DFT results

Q: What does DFT (r2SCAN) give for Y2O2(O2) [P3121]?
A: The calculated bandgap is 4.5 eV.